Computed values

PET-OMat-S+D3(BJ) (machine-learned potential) run on BeZn2SSe2 [Imm2] finished: formation energy per atom = -0.75 eV per atom